Simulation summary

| crystal | case | theory | remark | result |
|---|---|---|---|---|
| initially bare Al(110), after adsorbing 8.9 F per nm² | 0.90 nm² cell | r²SCAN+rVV10 | a rebuilt layer, which a real surface needn't reach; from a provisional projection | bond-averaged F–Al ICOHP for added F with 2-fold Al coordination and at least one bonded Al more than 0.6 Å above it -4.83 eV; F–Al bond order ⟨ICOBI⟩ for added F with 2-fold Al coordination and at least one bonded Al more than 0.6 Å above it 0.37 |
| initially bare AlN(10-10), after adsorbing 1.1 HF per nm² | 0.93 nm² cell | r²SCAN+rVV10 | from a provisional projection | mean ICOHP per F-Al bond, added F with 1 Al neighbors -7.66 eV; mean ICOBI per F–Al bond, added F with 1 Al neighbors 0.62 |
| initially bare α-Al2O3(0001), after adsorbing 15.3 HF per nm² | 1.37 nm² cell | r²SCAN+rVV10 | a rebuilt layer, which a real surface needn't reach; from a provisional projection | mean ICOHP per F-Al bond, added F with 2 Al neighbors -5.10 eV; mean ICOBI per F–Al bond, added F with 2 Al neighbors 0.35 |